crystal & symmetry & case & functional & remark & result & expt. \\
\hline
MgYNiCu & F-43m & on the lattice of MgScNiCu & HLE17 & - & electronic DOS in a window of about ±0.2 eV centered on the Fermi energy 0.596 states/eV per atom; avg. Fermi velocity vF 5.058 10⁵ m/s; largest atomic spin magnetic moment 0.002 μB & - \\
PdPt3Te4 & C2/m & - & optB88-vdW & - & electronic DOS in a window of about ±0.2 eV centered on the Fermi energy 0.547 states/eV per atom & - \\
YScRhNi & F-43m & - & DFT-HSE06 & - & electronic DOS in a window of about ±0.2 eV centered on the Fermi energy 0.493 states/eV per atom; avg. Fermi velocity vF 6.679 10⁵ m/s & - \\
RhIn6 & P4/mmm & on the lattice of NiIn6 & DFT (LDA) & - & electronic DOS in a window of about ±0.2 eV centered on the Fermi energy 0.480 states/eV per atom & - \\
IrPt & Pmma & on the lattice of CoPt & r²SCAN-L & - & electronic DOS in a window of about ±0.2 eV centered on the Fermi energy 1.443 states/eV per atom & - \\
laitakarite (Bi4Se2S) & - & at 1.5 GPa & r²SCAN+rVV10 & - & electronic DOS in a window of about ±0.2 eV centered on the Fermi energy 0.082 states/eV per atom & - \\
CaRhZn5 & P4/mmm & - & DFT (LDA) & - & electronic DOS in a window of about ±0.2 eV centered on the Fermi energy 0.476 states/eV per atom & - \\
delafossite CuFeO2 & R-3m & - & AM05 & doubtful: it relaxed to a cell whose proportions differ from the given one's by over 8% & electronic DOS in a window of about ±0.2 eV centered on the Fermi energy 0.807 states/eV per atom; avg. Fermi velocity vF 0.995 10⁵ m/s; spin polarisation in the vicinity of the Fermi level -94.41 %; largest atomic spin magnetic moment 1.010 μB & ordered moment 4.4 μB (delafosite, for Fe) \\
La2Rh2Ag & P2/m & +2.4% biaxial strain in the (001) plane & vdW-DF & - & electronic DOS in a window of about ±0.2 eV centered on the Fermi energy 0.623 states/eV per atom & - \\
Pb3Ge2Si & P3m1 & on the lattice of Sn3Ge2Si & OFR2 & - & electronic DOS in a window of about ±0.2 eV centered on the Fermi energy 0.090 states/eV per atom & - \\
Ti3HfCN3 & P4mm & - & DFT-PBEsol & - & electronic DOS in a window of about ±0.2 eV centered on the Fermi energy 0.352 states/eV per atom; Hill shear modulus 190.8 GPa; aggregate Young's modulus Y (VRH) 464.4 GPa; elastic stiffness coefficient c11 528.5 GPa; elastic stiffness coefficient c12 200.9 GPa; elastic stiffness coefficient c13 111.0 GPa & - \\
TaWMo2As4 & Amm2 & - & DFT-PBEsol & - & electronic DOS in a window of about ±0.2 eV centered on the Fermi energy 0.403 states/eV per atom; Hill shear modulus 117.3 GPa; aggregate Young's modulus Y (VRH) 294.7 GPa; polycrystalline Poisson's ratio ν (Hill average) 0.257; polycrystalline longitudinal sound velocity 5.700 km s⁻¹; transverse elastic wave velocity in the polycrystal 3.262 km s⁻¹ & - \\
SrReGe & P4/nmm & - & DFT-HSE06 & - & electronic DOS in a window of about ±0.2 eV centered on the Fermi energy 0.674 states/eV per atom & - \\
YbPt2Si2 & I4/mmm & - & DFT-PBEsol & - & electronic DOS in a window of about ±0.2 eV centered on the Fermi energy 0.532 states/eV per atom & - \\
Ti3Zn2Al & P4/mmm & - & HSEsol & - & electronic DOS in a window of about ±0.2 eV centered on the Fermi energy 0.681 states/eV per atom & - \\
BaPt4Cd & F-43m & -1% biaxial strain in the (001) plane & r²SCAN-L & - & electronic DOS in a window of about ±0.2 eV centered on the Fermi energy 0.727 states/eV per atom; energy relative to the unstrained structure 2.369 meV/atom; average in-plane stress (tensile positive) -1.736 GPa & - \\
Ba2NiSbO6 & Fm-3m & - & r²SCAN-L & - & electronic DOS in a window of about ±0.2 eV centered on the Fermi energy 0.168 states/eV per atom & - \\
CrSi2-type TaGe2 & - & +0.75% shear strain between [0001] and [1-100] & PBEsol+SOC & - & electronic DOS in a window of about ±0.2 eV centered on the Fermi energy 0.370 states/eV per atom & - \\
NbCu & P2/m & - & DFT (LDA) & - & electronic DOS in a window of about ±0.2 eV centered on the Fermi energy 0.813 states/eV per atom & - \\
ordered MoSSe0.5Te0.5 & P3m1 & - & rVV10 & - & electronic DOS in a window of about ±0.2 eV centered on the Fermi energy 0.411 states/eV per atom & - \\
Ru2Al3 & P-3m1 & - & DFT-r2SCAN & - & electronic DOS in a window of about ±0.2 eV centered on the Fermi energy 0.348 states/eV per atom & - \\
V3Mo2 & R-3m & at 12 GPa & DFT-PBEsol & - & electronic DOS in a window of about ±0.2 eV centered on the Fermi energy 0.788 states/eV per atom & - \\
Ba4Zn & I4/m & - & vdW-DF3-opt1 & - & electronic DOS in a window of about ±0.2 eV centered on the Fermi energy 1.244 states/eV per atom & - \\
NbMoSeTe3 & P3m1 & -1.5% biaxial strain in the (0001) plane & rMGGAC & doubtful: the run may have ended in a false, metastable or unconverged electronic or spin state & electronic DOS in a window of about ±0.2 eV centered on the Fermi energy 0.539 states/eV per atom; largest atomic spin magnetic moment 0.007 μB & - \\
TaAu5 & C2/m & at 12 GPa & DFT (LDA) & - & electronic DOS in a window of about ±0.2 eV centered on the Fermi energy 0.426 states/eV per atom & - \\
CrGa2S4 & P-3m1 & - & TM & - & electronic DOS in a window of about ±0.2 eV centered on the Fermi energy 0.575 states/eV per atom; spin polarisation in the vicinity of the Fermi level 67.36 %; largest atomic spin magnetic moment 3.383 μB & - \\
NbVN & P31m & - & vdW-DF-cx & - & electronic DOS in a window of about ±0.2 eV centered on the Fermi energy 0.460 states/eV per atom & - \\
YCuAu2 & P4/mmm & - & DFT-HSE06 & - & electronic DOS in a window of about ±0.2 eV centered on the Fermi energy 0.469 states/eV per atom; avg. Fermi velocity vF 7.289 10⁵ m/s & - \\
MgRuGa & I4mm & - & DFT-r2SCAN & - & electronic DOS in a window of about ±0.2 eV centered on the Fermi energy 0.423 states/eV per atom; avg. Fermi velocity vF 4.681 10⁵ m/s; Hill shear modulus 63.71 GPa; aggregate Young's modulus Y (VRH) 157.5 GPa; elastic stiffness coefficient c11 206.1 GPa; elastic stiffness coefficient c12 95.41 GPa & - \\
Ga2Al2N3P & P3m1 & - & r²SCAN+SOC & - & electronic DOS in a window of about ±0.2 eV centered on the Fermi energy 0.037 states/eV per atom & - \\
SrPtSn2Si & I4mm & - & DFT-r2SCAN & - & electronic DOS in a window of about ±0.2 eV centered on the Fermi energy 0.261 states/eV per atom; Hill shear modulus 36.08 GPa; aggregate Young's modulus Y (VRH) 93.83 GPa; elastic stiffness coefficient c11 121.2 GPa; elastic stiffness coefficient c12 47.79 GPa; elastic stiffness coefficient c13 60.60 GPa & - \\
Bi3InO & Pm-3m & - & DFT-r2SCAN & - & electronic DOS in a window of about ±0.2 eV centered on the Fermi energy 0.688 states/eV per atom & - \\